Simulation summary

Within r2SCAN+U, Rb2LiPuF6 in Fm-3m is found to have a hull distance of 68 meV atom⁻¹ and a D_calc of 5.41 g/cm3.

Within r²SCAN, the magnesium zinc silicide MgZnSi in Pnma is found to have an elastic stiffness constant C44 of 18.8 GPa, an elastic stiffness constant C55 of 42.6 GPa and an elastic stiffness constant C66 of 16.1 GPa.